r²SCAN+rVV10 gives the reaction Ga(CH3)3(g) → Ga(CH3)2* + CH3* (dissociative adsorption; Ga(CH3)2 goes to the P atom and CH3 to the Ga atom) at two bonded surface atoms (bare Ga and bare P) on clean GaP(110) (1.25 nm² cell) a length of the new Ga-P bond in the product of 2.33 Å and a length of the new C-Ga bond in the product of 1.97 Å.